DFT results

Compound  Space group  Functional  Hund's exchange J_H of the frontier d bands from constrained RPA [eV]  cRPA U/W ratio of the frontier d bands  on-site Coulomb repulsion U in the frontier d bands from constrained RPA [eV]
Na2NbSe3  P-1  constrained RPA (on r2SCAN's bands without spin)  0.23  0.87  1.8